Q: What does HSE06+SOC give for In0.25Al0.75N/GaN on GaN(0001)?
A: The calculated bandgap of GaN is 3.22 eV.